| Crystal | Symmetry | System | Functional | Remark | Result |
|---|---|---|---|---|---|
| Si | Fd-3m, #227 | ordered O-for-Si substitution (1 per 16 Si sites), uncharged Imm2 Si15O, (111)[11-2] slip system, all stresses but the applied shear relaxed | r2SCAN | not checked against measurements; the cell distorts with no load, and only one orientation of that was followed; earlier instabilities weren't tested | ideal shear strength (first peak of the true stress) 7.56 GPa; engineering shear strain at the peak stress 31.5 %; change in the ideal shear strength from the pure host's -20.1 % |
| tetragonal WSi2 | I4/mmm, #139 | - | r2SCAN + Boltzmann transport | this method missed its lab check | phonon-limited resistivity at 373 K (along a) 16.8 μΩ cm; phonon-limited resistivity at 373 K (along c) 11.2 μΩ cm; phonon-limited resistivity at 373 K (averaged over directions) 14.4 μΩ cm |